Calculated properties

## Zr2N2O (010) (C2/m, no. 12), 8.5 Å thin film
DFT-PBEsol results
valence band maximum below the vacuum level: 4.59 eV

## double perovskite La2ZnPtO6 (010), 11.4 Å thin film
r2SCAN+D3(BJ) results
valence band maximum below the vacuum level: 5.42 eV

## InSnBr3 (10-11) (R-3, no. 148), 12.8 Å thin film
DFT-PBEsol results
valence band maximum below the vacuum level: 5.30 eV

## NaScS2 (11-20) (R-3m, no. 166), 5.6 Å thin film
hybrid DFT (HSE06) results
valence band maximum below the vacuum level: 5.31 eV